Formula & Symmetry & System & Method & Remark & Result \\
\hline
gaseous Zr(NEt2)2 & - & name: bis(diethylamido)zirconium & r2SCAN-D4//ωB97X-D3(BJ) & a ground state's spin is unsure & electronic energy of the triplet relative to the singlet -0.04 eV \\
Ru(0001) (clean surface) & - & reaction Ru(EtCp)2 → C14H17Ru* + H* (by C-H scission; Ru(EtCp)2 = bis(ethylcyclopentadienyl)ruthenium) at a full inhibitor layer of iodoethane (bound by EtI → C2H4* + I* + ½ H2; 2.5 per nm²), 1.57 nm² cell, gas at 10 Pa & transition-state theory on rev-vdW-DF2//r2SCAN+rVV10 & not checked against measurements; assumes that the H is carried off; the inhibitors move aside, over an unknown barrier; with estimated vibrations & log10 of the net rate per site in s⁻¹, ignoring competing reactions (150 °C) -5.1; log10 of the net rate per site in s⁻¹, ignoring competing reactions (250 °C) -4.5; log10 of the net rate per site in s⁻¹, ignoring competing reactions (350 °C) -4.0 \\
gaseous TiF2(OH)2 & - & - & PBE0-D3(BJ) & - & dipole moment 3.20 D; HOMO energy -10.03 eV; calculated HOMO-LUMO gap 8.04 eV; zero-point energy 78.7 kJ/mol; standard entropy at 298 K 363 J/(mol K); harmonic wavenumber of the strongest infrared band 806 cm-1 \\
the reaction CH3C(C)NCCH* → CH3C(C)NC* + CH* on Co/Si-terminated CoSi(100) & - & - & RPBE//rev-vdW-DF2 & - & activation barrier from the adsorbed reactant 1.41 eV \\
cubic Ag (silver) & Fm-3m & Ta_Ag at the (111) intrinsic stacking fault & DFT (r2SCAN) & this method missed its lab check & change in the fault energy per 1% of sites (estimated for a dilute random solution) 4.1 mJ/m² \\
metal stack of fcc Ir(111), 2 atomic planes of hexagonal close-packed Ru(0001), and fcc Ir(111) & - & listed from the bottom up, strained by up to 0.4%, close-packed rows parallel, the two leads aligned & DFT (PBEsol) & the same calculation in r2SCAN missed its lab check; an idealized interface & work of adhesion (between the Ru and the upper Ir) 5.88 J/m² \\
gas-phase reaction Al(MeCp)(CH3)2 → AlH(CH3)2 + cyclo[C(CH2)CHCHCHCH] & - & - & transition-state theory on PBE0-D3(BJ) with Lindemann falloff & the same calculation in ωB97M-V missed its lab check on main-group rates; the saddle lies below the separated products; a bond opens before this saddle, over an unknown barrier & log10 of an upper bound on the rate constant in s⁻¹ (300 °C, in 100 Pa of N2) -3.9 \\
H12Si108 model of a-Si:H with 10% H & - & one HF molecule, at one cell's lowest site, centred 2.64 Å from the nearest atom of the undisturbed glass, closest contact H to Si 2.40 Å, at rest & r2SCAN+rVV10 & a learned potential made the glass; for the intact gas, which may also react with the glass & Bader charge of the molecule -0.11 e; bond length in the molecule 0.956 Å; largest displacement of an atom of the glass 0.46 Å; strain energy of the glass 0.04 eV \\
rupture of the silicon–silicon bond in a Si(SiH3)(OH)2-SiH3 cluster representing silicon by two molecules of HF in aqueous medium & - & 3 further explicit waters, etchant at 1 mol/L, its parts already together, an alternative to the lowest path found, associative path & r2SCAN-D4/SMD//B3LYP-D4 & this method missed its lab check & Gibbs energy barrier at 25 °C (largest rise from the reactants or any minimum reached first) 74.4 kJ/mol \\
N_O in low-density a-InGaZnO4 (5.24 g/cm³) & - & at an O site originally bonded to Zn at 1.86 Å, Zn at 1.89 Å, In at 2.05 Å, Fermi level at the conduction band minimum, against ½N2 and ½O2 & hybrid DFT (HSE06) & a learned potential made the glass; not checked against measurements, and a related check on crystals missed; a single hole may be bound too weakly; one site in one model & formation energy (charge 0) 4.34 eV \\
gaseous WI3 & - & name: tungsten triiodide & ωB97X-D3(BJ) & - & zero-point energy 0.052 eV \\
HfF + H channel of gas-phase HfHF dissociation & - & - & B2GP-PLYP-D3(BJ)//ωB97X-D3(BJ) & not checked against measurements & bond dissociation energy at 0 K 2.55 eV \\
W(110) (clean surface) & - & reaction HfCp(NMe2)3 → C11H22HfN3* + H* (by C-H scission; HfCp(NMe2)3 = (cyclopentadienyl)tris(dimethylamido)hafnium) at a full inhibitor layer of hexanethiol (bound by HexSH → C6H13S* + ½ H2; 6.1 per nm²), 1.48 nm² cell & optB88-vdW//r2SCAN+rVV10 & not checked against measurements; from a constrained structure, not a true saddle; other bonds change too; the inhibitors move aside, over an unknown barrier & transition-state energy (relative to the separated reactants) 11.91 eV; activation barrier (from the adsorbed state) 12.48 eV; shift of the transition-state energy by the inhibitor (inhibited less uninhibited surface, each at its best site) 14.43 eV \\
single Pd atom on freestanding graphene with a divacancy whose 4 edge carbons each bind a single H & - & - & rev-vdW-DF2 on r2SCAN+rVV10 geometries & not checked against measurements & barrier to pass through the sheet from where it lands 1.15 eV \\
α-quartz SiO2(0001) with 9.7 geminal silanols per nm², after adsorbing 0.7 HF per nm² & - & 1.44 nm² cell & r2SCAN+rVV10 & - & mean Bader charge (added H bonded to 1 O) 0.59 e; mean H-O bond length (added H bonded to 1 O) 0.960 Å \\
clean ruthenium (0001) versus OH-terminated amorphous Ta2O5 (4.7 OH/nm²) & - & initial uptake of bis(acetylacetonato)dicarbonylruthenium with no inhibitor, precursor at 10 Pa & transition-state theory on r2SCAN+rVV10 (no better than guessing on published processes) & this method missed its lab check on sticking probabilities; first steps on ideal surfaces, not a film's selectivity; one patch of a glass that a learned potential made; the slab has a lower form; this approach missed its lab check on selectivity; uptake on Ru(0001) may be too high; uptake on Ta2O5 may be too low & log10 of the uptake rate on Ru(0001) over that on Ta2O5 (250 °C) 5.6; log10 of the uptake rate on Ru(0001) over that on Ta2O5 (350 °C) 5.9 \\
adsorbed OH on Rh(111) with preadsorbed O at 7.9 atoms/nm² & - & 1.01 nm² cell & rev-vdW-DF2 & this method missed its lab check on clean surfaces; the layer rearranges into a higher form than its reference, and a lower one may exist; the search may have missed a lower arrangement of the layer & formation energy (against H2O(g) and H2(g)) 0.77 eV; change in adsorption energy from the clean surface (positive if weaker) 0.78 eV \\
pseudomorphic Cu on bare WC(0001), ending in W & - & 1 monolayer & r2SCAN+rVV10 & - & work function 4.64 eV; shortest distance from the first layer to substrate W 2.63 Å; Bader charge per atom of the first layer -0.22 e; magnitude of the top layer's Hirshfeld spin moment per atom 0.00 μB; top layer's d-band centre relative to the Fermi level -2.63 eV \\
F atom transfer from adsorbed SiH3F to the Si-terminated C54-TiSi2(111) surface, leaving SiH3* & - & - & harmonic transition-state theory on r2SCAN+rVV10//rev-vdW-DF2 & the same calculation in rev-vdW-DF2 missed its lab check on barriers; the saddle has no imaginary mode on a rigid slab & log10 of the forward rate constant in s⁻¹ (200 °C) 5.6; log10 of the forward rate constant in s⁻¹ (300 °C) 6.8; log10 of the forward rate constant in s⁻¹ (400 °C) 7.5; log10 of the backward rate constant in s⁻¹ (300 °C, per site at unit coverages) 7.4; log10 of the reaction probability per collision from the gas (300 °C) -4.7 \\
gas-phase dissociative electron attachment e⁻ + AlH3(py) → AlH2(py)⁻ + H & - & py: pyridine & CCSD(T)//ωB97X-D3(BJ) & not checked against measurements; a ground state's spin is unsure & thermochemical threshold energy at 0 K 2.79 eV \\
Si27C18O45H54 model of organosilicate glass (SiCOH) with a methyl-to-silicon ratio of 2:3 & - & reaction Si-O + NH3 → Si-NH2 + H-O of one molecule with one Si-O bond, at one 1.61 Å bond picked as typical, with the attacked Si bonded to 4 O, and the leaving O to 2 Si at an angle of 145° to the bond & r2SCAN on r2SCAN+rVV10 geometries & barely checked against measurements; the glass is a bond-switching model; probably about 0.2 eV too low, to judge by coupled cluster on molecules & transition-state energy (relative to the free gas and the empty glass) 1.80 eV; activation barrier (from the molecule's lowest state beside the bond) 1.99 eV \\
interstitial O at the Si-terminated NiSi2(111)/Si-terminated 3C-SiC(111) coincidence interface & - & one solute atom per 1.13 nm², matched at 9:13 surface cells, rotated by 13.9°, SiC strained by 2.9% and 2.9% & RPBE & the same calculation in r2SCAN missed its lab check; an idealized interface, with no sites tried inside the SiC; the conductor would break within itself first & Rice-Wang change in the work of separation per solute atom (negative if embrittling) (solute on the NiSi2 fracture surface) 0.63 eV \\
substitutional Co on the Al site at the Σ3 (112)[1-10] symmetric tilt grain boundary of CsCl-type RuAl & - & substituting on the most compressed Al site, one solute atom per 0.87 nm² & DFT (r2SCAN) & not checked against measurements; the host has moments that may be an artifact & segregation energy from a substitutional site in bulk RuAl (negative if bound) -0.08 eV \\
V_O near the SiO2/4H-SiC interface, polar (0001) and (000-1) faces & - & 5.2 Å into the amorphous SiO2 from interface 1, the Si face, (0001), of 4H-SiC against SiO2, total charge 0, reaction: Si-Si + HF → Si-F + H-Si & HISS & one path at one site in one model; not checked against measurements & energy of the initial state relative to the neutral site alone and HF in the gas -0.11 eV; energy of the transition state relative to the neutral site alone and HF in the gas 1.52 eV; energy of the final state relative to the neutral site alone and HF in the gas -2.75 eV \\
an O vacancy near the interface of amorphous HfO2 on amorphous InGa3Zn2O8 & - & 6.3 Å into the amorphous InGa3Zn2O8 from interface 1, at a site bonded to 2 Ga + 1 In & hybrid DFT (HSE06) & one site in one model; a metastable level; this method missed its lab check; includes rebonding & vertical level above valence band of amorphous InGa3Zn2O8 (charge +1 to 0) 2.86 eV; relaxation energy after the vertical transition (charge +1 to 0) 1.52 eV; vertical level above valence band of amorphous InGa3Zn2O8 (charge 0 to +1) 0.25 eV; relaxation energy after the vertical transition (charge 0 to +1) 1.09 eV; mass-weighted displacement ΔQ between the charge states (+1/0) 15.3 amu^½ Å \\
2×1-reconstructed Ge(001), otherwise H-terminated & - & reaction Cl* + H* → HCl(g) (recombinative desorption) with one atom from each of two neighbouring top atoms that aren't dimerised (GeH-Cl and SnH-H), 2.56 nm² cell & rev-vdW-DF2//r2SCAN+rVV10 & not checked against measurements & reaction energy (to the separated products) 0.25 eV; reaction energy (to the adsorbed products, before desorption) 0.10 eV; desorption energy of the gaseous product 0.15 eV \\
freestanding MgO thin film with (110) surfaces and 10 cation layers derived from the Fm-3m rocksalt structure & - & 2×2 cell, with 7 H2O taken up on each face per 50 Å² cell & r2SCAN on r2SCAN+rVV10 geometries & the same calculation in r2SCAN+rVV10 missed its lab check & surface energy (mean of both faces, relative to the crystal and free H2O at 0 K) -1.10 J/m²; energy change from the bare film (per H2O taken up, negative if favorable) -1.600 eV \\
O-vacancy defect near the interface of an amorphous Al2O3 film on amorphous In3GaZn2O8 & - & 1.4 Å into the amorphous Al2O3 from interface 2, at a site bonded to 3 Al & HISS & one site in one model; a metastable level in HSE06; includes a wider rearrangement of the stack; not converged with the cell's size; the same calculation in HSE06 missed its lab check & transition level above valence band of amorphous In3GaZn2O8 (+1/0) 2.73 eV \\
polar orthorhombic ZrO2 (space group Pca2_1) with 3.12% of the cations replaced by Nb and 1.56% of the anions replaced by N & - & stress-free, one quasi-random Zr31NbO63N cell & DFT (r2SCAN) & - & mean static permittivity (at fixed strain) 26.5; static permittivity along the long axis a (at fixed strain) 21.9; static permittivity along b (at fixed strain) 28.7; static permittivity along the polar axis c (at fixed strain) 28.9 \\
tetragonal (P42/nmc) HfO2 & - & clamped to the polar phase's (001) plane at -3% biaxial strain, in its own lowest orientation & DFT (LDA) & not checked against measurements & mean optical permittivity 5.23 \\
gaseous SnF4(PH3) & - & name: tetrafluoro(phosphine)tin & ωB97X-D3(BJ) & - & Hirshfeld charge on the Sn atom 0.77 e; Hirshfeld charge on each F atom -0.28 e; Hirshfeld charge on the phosphine ligand 0.36 e \\
the gas-phase dissociative electron attachment e⁻ + BCl(NMe2)2 → BCl(NMe2) + NMe2⁻ & - & - & PBE0-D3(BJ)//ωB97X-D3(BJ) & not checked against measurements & thermochemical threshold energy at 0 K 4.16 eV \\